DFT results

formula & case & theory & atomic spin population (Voronoi partitioning) [electrons] \\
\hline
Si & Al–In defect pair (Al$_\text{Si}$–In$_\text{Si}$), charge -1, spin 1/2, about C3v symmetry, nucleus: In with 3 Si at 2.52 Å and 1 Al at 2.71 Å, part of the defect, 2.71 Å from the atom with the most spin & DD-PBE0 on HSE06 geometries & 0.232 \\